First-principles data

Compound & Symmetry & Method & Result & experimental value \\
\hline
rhombohedral SrMg$_4$ZnIn$_2$ & R-3m, No. 166 & r²SCAN & Sr 4d contribution to N(E$_F$) in states per eV per Sr atom 0.58; Zn 3d contribution to N(E$_F$) in states per eV per Zn atom 0.005; In 5s contribution to N(E$_F$) in states per eV per In atom 0.025; In 5p contribution to N(E$_F$) in states per eV per In atom 0.39 & - \\
Ba2HgS3 & Pnma & r2SCAN+rVV10 & modulus of rigidity (G) 25.6 GPa; Young's modulus 64.9 GPa; transverse contraction ratio 0.27; mass per unit volume 5.67 g/cm³; bulk modulus of elasticity 46.9 GPa; Ranganathan–Ostoja-Starzewski anisotropy index 0.14 & density 5.65 g/cm³ (orthorhombic, X-ray density) \\
tetragonal LaPt$_2$Ga$_2$ & P4/nmm, No. 129 & r²SCAN & Fermi-level density of states g(E$_F$) in the presence of SOC 0.63 per eV per atom & - \\
monoclinic Rb$_2$HoTmSe$_4$ & P2/m, No. 10 & r2SCAN+rVV10 & average volume per atom 29.4 A^3/atom & - \\
Ta2Nb3Mo & Cmmm & r²SCAN & Bader volume averaged over Ta sites 18.6 Å³; Bader volume averaged over Nb sites 16.5 Å³; Bader volume averaged over Mo sites 18.8 Å³ & - \\
hexagonal YGaO$_3$ & P6$_3$cm, No. 185 & r²SCAN & n(Y 4d) per atom summed over filled states 1.2; barycentre of the filled part of the Y 4d band referenced to the valence band edge E$_v$ -2.15 eV; n(Ga 4s) per atom summed over filled states 0.6; barycentre of the filled part of the Ga 4s band referenced to the valence band edge E$_v$ -5.13 eV; n(Ga 4p) per atom summed over filled states 0.7; barycentre of the filled part of the Ga 4p band referenced to the valence band edge E$_v$ -2.98 eV & - \\
tetragonal BaSrCa$_2$Ni & P4/mmm, No. 123 & r²SCAN & heat of formation 0.03 eV per atom & - \\
trigonal LiAgI$_2$ & P3m1, No. 156 & r2SCAN+rVV10 & first-neighbor distance r(Li–I) 2.75 Å; first-neighbor distance r(Ag–I) 2.81 Å & - \\
tetragonal ordered Mn$_3$Ga$_{0.5}$Al$_{0.5}$ & P4/mmm, No. 123 & r²SCAN & average net Bader charge per Mn atom 0.00 e; average net Bader charge per Ga atom -0.56 e; average net Bader charge per Al atom 0.56 e & - \\
tetragonal Y$_4$Pd$_{15}$Sb & P4/mmm, No. 123 & r²SCAN & Y 4d contribution to N(E$_F$) in states per eV per Y atom 0.26; Pd 4d contribution to N(E$_F$) in states per eV per Pd atom 0.11; Sb 5s contribution to N(E$_F$) in states per eV per Sb atom 0.025; Sb 5p contribution to N(E$_F$) in states per eV per Sb atom 0.38 & - \\
rhombohedral Sc$_3$S$_2$ & R-3c, No. 167 & HSE & theoretical VBM–CBM gap 0.00 eV & - \\
triclinic RuBr$_2$F$_6$ & P-1, No. 2 & r2SCAN+rVV10 & heat of formation -1.48 eV per atom & - \\
cubic TiCoPtZn & F-43m, No. 216 & r²SCAN & net magnetization 0.00 μ_B/atom & - \\
monoclinic C$_5$H$_8$NO$_4$Tl & P2$_1$, No. 4 & r2SCAN+rVV10 & in-plane m$_e$* 0.99 m_e; conduction-band density-of-states effective mass 1.8 m_e; N$_c$ at 300 K 6.1e+19 cm^-3; energy separation between the two lowest conduction bands 0.33 eV; hole mass 4.0 m_e; in-plane hole effective mass m*$_h$,∥ 2.7 m_e & - \\
trigonal Rb$_3$CaNp$_2$O$_9$ & P3m1, No. 156 & r2SCAN+U & n(O 2p) per atom summed over filled states 4.7; barycentre of the filled part of the O 2p band referenced to the valence band edge E$_v$ -1.81 eV & - \\
Fr2RbInF6 & Fm-3m & r²SCAN & ΔE$_{hull}$ 0.0 meV/atom; mass per unit volume 5.84 g/cm³; formation enthalpy with spin-orbit coupling -2.971 eV per atom & - \\